DFT results

We ran MACE-MPA-0 (machine-learned potential) on rhombohedral Cr1 Cu2 Sb1 Te4 (#166) (superlattice with a 1 + 1 repeat) and found that its elastic constant C44 is 1.52 GPa and its Poisson's ratio (Hill average) is 0.402.
When Ta2Te2Se3S3 (Pm) (1 + 1 superlattice) is calculated with HSE12, the computed band gap is 0.00 eV.
When trigonal Ag2 Li1 P1 Sb1 Yb1 (#156) (superlattice with a 1 + 1 repeat) is calculated with HSE06, the formation energy is -0.53 eV per atom.
When orthorhombic Mo2 Ni1 Pt1 (#25) (superlattice with a 3 + 3 repeat) is calculated with PBEsol, the volume is 13.9 Å³ per atom.
When orthorhombic Al1 Ga1 Pt2 Rh1 (#65) (superlattice with a 2 + 2 repeat) is calculated with r2SCAN, the mean distance from Ga to its 13 nearest neighbours is 2.737 Å.
We ran r2SCAN on cubic dichromium phosphide (Cr2P) (#225) and found that its magnetic moment is 2.08 μB per atom.
We ran OFR2 on orthorhombic ordered Mg0.25Cd0.25Hg0.5Se (#25) (remark: doubtful: the gap is so narrow that the bands may be inverted) and found that its hole mass (harmonic mean over directions) is 0.097 m_e.
When tetragonal Ag1 F5 K2 (#123) is calculated with PET-MAD-S 1.6 (machine-learned potential), the formation energy is -2.13 eV per atom.
We ran BEEF-vdW on trigonal ordered Zn0.5Cd0.5CN2 (#164) (superlattice with a 3 + 3 repeat) and found that its volume is 12.6 Å³ per atom.
When orthorhombic Ru2 Ta1 Ti1 (#51) (superlattice with a 1 + 1 repeat) is calculated with r2SCAN, the formation energy is -0.29 eV per atom.
We ran r2SCAN on hexagonal Lu1 Y1 (#187) (superlattice with a 1 + 1 repeat) and found that its density is 6.985 g/cm³, its mean distance to the nearest neighbour is 3.483 Å, its lattice constant a is 3.600 Å, its lattice constant c is 5.590 Å, its mean distance from Lu to its 12 nearest neighbours is 3.541 Å and its mean distance from Y to its 12 nearest neighbours is 3.541 Å.
When rhombohedral Cd3 Tl3 Zr1 (#166) (superlattice with a 1 + 1 repeat) is calculated with r2SCAN, the density is 9.730 g/cm³, the mean distance to the nearest neighbour is 3.122 Å, the lattice constant a is 6.244 Å, the lattice constant c is 15.79 Å, the mean distance from Tl to its 10 nearest neighbours is 3.149 Å and the mean distance from Cd to its 10 nearest neighbours is 3.163 Å.
We ran r2SCAN on zinc-blende SiGe (F-43m) and found that its Vickers hardness (empirical estimate) is 9.710 GPa, its longitudinal speed of sound in a polycrystal is 6.591 km/s, its transverse speed of sound in a polycrystal is 4.047 km/s and its elastic Debye temperature is 479.7 K.
We ran MACE-MPA-0 (machine-learned potential) on hexagonal ordered LiTa0.5Nb0.5O2 (#187) (superlattice with a 3 + 3 repeat) and found that its formation energy is -2.42 eV per atom.
When Ti2FeIr (Fm-3m) is calculated with LDA, the magnetic moment is 0.18 μB per atom.
When Hf2Ru2SiGe (P-6m2) (1 + 1 superlattice) is calculated with HSE06, the formation energy is -0.75 eV per atom.